{"formula": "Na2ThS3 (sodium thorium sulfide)", "sg": "P-3m1", "xc": "r2SCAN+rVV10", "magnetic moment [μB per atom]": 0.00}